MgZn4S4Se (Imm2), (100) surface, 5.8 Å film by r²SCAN+SOC (remark: doubtful: it includes the strain energy of another functional's geometry) -> surface energy 0.57 J/m²